Crystal & Symmetry & Functional & Result & measured \\
\hline
Nb2O5 & P64 & r2SCAN meta-GGA & mass density 3.93 g/cm^3; ΔE vs. competing phases 105 meV/atom; energy of cohesion 6.65 eV per atom & Nb2O5 (monoclinic): density 4.6 g/cm³; Nb2O5 (phase not stated): cohesive energy 6.85 eV per atom (atomization enthalpy at 298 K, from measured heats, thermochemical cycle) \\
Cl$_{9}$In$_{7}$ & Pa-3 & r2SCAN+rVV10 & magnetic moment 0.00 μB/atom & - \\
GeO$_{4}$Si & C2 & r2SCAN meta-GGA & formation energy from the elements -2.38 eV per atom & - \\
FHMgO$_{5}$Pt$_{2}$ & P6$_{3}$/m & r2SCAN meta-GGA & bulk elastic modulus 48 GPa & - \\